Y4HfZrN6 (C2/m), -3.6% biaxial strain in the (001) plane, other dimensions held | DFT-LDA | DOS near E_F (about ±0.4 eV) 0.181 states/eV per atom